First-principles data

Task: estimate the rSCAN result for a sheet of InSe (+4% uniaxial strain along a shortest lattice vector, other dimensions held).
Answer: electron affinity (EA) 3.86 eV

Q: What does LDA give for a 2D slab of In6TeS2Se3 (both in-plane lattice constants changed by -1.2%)?
A: The electron affinity (EA) is 4.56 eV.

Task: estimate the TPSS result for a 2D slab of WMoS4 (uniaxially strained in-plane by +2%, normal to a shortest lattice vector).
Answer: electron affinity (EA) 4.13 eV

Task: estimate the PBE result for a 2D slab of In3GaSe3S (both in-plane lattice constants changed by -2.4%) (remark: doubtful).
Answer: electron affinity (EA) 4.08 eV

Q: What does LDA give for a 2D slab of SnGeSe2 (both in-plane lattice constants changed by +1.2%)?
A: The electron affinity (EA) is 4.14 eV.

Q: What does HSE06@PBE give for a 2D slab of SnSb2Te4 (both in-plane lattice constants changed by +1.5%)?
A: The electron affinity (EA) is 4.36 eV.

Task: estimate the HSE06@PBE result for a 2D slab of AlGa5Se6 (both in-plane lattice constants changed by -1.5%) (remark: doubtful).
Answer: electron affinity (EA) 3.25 eV

Q: What does PW91 give for a 2D slab of Sn4S5Se3 (remark: doubtful)?
A: The electron affinity (EA) is 5.22 eV.

Q: What does PBE give for a 2D slab of In3GaSe4 (uniaxially strained in-plane by +2.4%, normal to a shortest lattice vector) (remark: doubtful)?
A: The electron affinity (EA) is 4.63 eV.

Q: What does PBEsol give for a 2D slab of InI?
A: The electron affinity (EA) is 2.81 eV.

Task: estimate the PBE result for a sheet of PbO (+1% uniaxial strain along a shortest lattice vector).
Answer: electron affinity (EA) 2.01 eV

Task: estimate the PBE result for a 2D slab of Hf3ZrSSe7.
Answer: electron affinity (EA) 5.14 eV